{"formula": "NpO (neptunium monoxide)", "sg": "Fm-3m, No. 225", "xc": "DFT-PBEsol", "cell volume per atom [Å^3/atom]": 13.7}
{"formula": "Cs2SiF6 (cesium fluorosilicate)", "sg": "Fm-3m, No. 225", "xc": "DFT-PBEsol", "one-third of the trace of the high-frequency dielectric tensor": 2.053, "static refractive index n(0) averaged over directions": 1.433, "Δn (ne − no)": 0.000, "expt.": "refractive index 1.391 (cubic, at 589 nm)"}